Calculated properties

| formula | symmetry | case | method | remark | result |
|---|---|---|---|---|---|
| SrLaCd2Si2 | Pmma | - | DFT (r2SCAN) | - | density of states within about 0.4 eV of the Fermi level 0.499 states/eV per atom |
| Magnéli phase Ti9O17 | - | -2% isotropic strain within the (010) plane | hybrid DFT (HSE06) | doubtful: the cell isn't fully relaxed | density of states within about 0.4 eV of the Fermi level 0.272 states/eV per atom; energy relative to the unstrained cell 9.348 meV/atom; mean in-plane stress, positive in tension -6.220 GPa |
| PtTe2 | Pnma | - | DFT (LDA) | - | density of states within about 0.4 eV of the Fermi level 0.411 states/eV per atom |
| CaPtSn | P213 | on the lattice of SrPtSn | SG4 | - | density of states within about 0.4 eV of the Fermi level 0.510 states/eV per atom |
| HfTiSe2Te2 | P3m1 | - | HSE06+D3(BJ) | doubtful: the average over energy may be far from the value at the Fermi level itself, and can even change the other way | density of states within about 0.4 eV of the Fermi level 0.238 states/eV per atom |
| Sc2HfZr3Al6 | C2 | Imm2-ordered, unlike-pair fraction 33% | DFT (PBEsol) | doubtful: it relaxed to a cell whose proportions differ from the given one's by over 8% | density of states within about 0.4 eV of the Fermi level 0.768 states/eV per atom |
| Hf2TiNi4Ge4 | Immm | uniaxially strained by +1.6% along [010], zero transverse strain | hybrid DFT (HSE06) | - | density of states within about 0.4 eV of the Fermi level 0.270 states/eV per atom; energy relative to the unstrained cell 2.925 meV/atom; uniaxial stress, positive in tension 4.063 GPa |
| MnO4 | P2/m | ferromagnetic (001) planes stacked antiferromagnetically | rev-vdW-DF2 | - | density of states within about 0.4 eV of the Fermi level 0.686 states/eV per atom; largest spin moment on one atom 0.960 μB; energy relative to the ferromagnetic start 40.20 meV per Mn atom |
| C4H12AgN2O6 | C2/c | - | vdW-DF-cx | - | density of states within about 0.4 eV of the Fermi level 0.109 states/eV per atom |
| Pt2Co3Ni2Al7 | P2/m | shear strain of +3% between the [010] and [100] directions | DFT (PBEsol) | - | density of states within about 0.4 eV of the Fermi level 0.515 states/eV per atom; spin polarisation near the Fermi level -5.82 %; largest spin moment on one atom 0.534 μB; energy relative to the unstrained cell 4.283 meV/atom; shear stress 3.732 GPa |
| CoCu3 | Cmcm | spin spiral with a rotation angle of 90° | DFT (LDA) | - | density of states within about 0.4 eV of the Fermi level 0.903 states/eV per atom; largest spin moment on one atom 1.113 μB; energy relative to the parallel start 105.3 meV per Co atom |
| La6GeTe3S2 | C2/m | +1.2% uniaxial strain along [010] | HSE12s+SOC | - | density of states within about 0.4 eV of the Fermi level 0.384 states/eV per atom |
| Rh2Co8Ni | C2/m | - | r²SCAN+rVV10 | - | density of states within about 0.4 eV of the Fermi level 0.878 states/eV per atom; spin polarisation near the Fermi level -66.72 %; largest spin moment on one atom 2.059 μB |
| Hf3NbO8 | P-4m2 | -1.5% isotropic strain within the (001) plane | MS2 | doubtful: the average over energy may be far from the value at the Fermi level itself, and can even change the other way | density of states within about 0.4 eV of the Fermi level 0.322 states/eV per atom |
| D022 VPt3 | I4/mmm | non-spin-polarized | TM | - | density of states within about 0.4 eV of the Fermi level 0.970 states/eV per atom |
| NaPdAu3C6N6 | P312 | - | DFT (r2SCAN) | doubtful: the average over energy may be far from the value at the Fermi level itself, and can even change the other way | density of states within about 0.4 eV of the Fermi level 0.328 states/eV per atom |